Task: estimate the r2SCAN+rVV10 result for WGd6O12 (space group No. 148).
Answer: mean atomic volume 14 Å3/atom

Q: What does DFT-r2SCAN give for CoFe3 (space group No. 123)?
A: The K_0 is 199 GPa.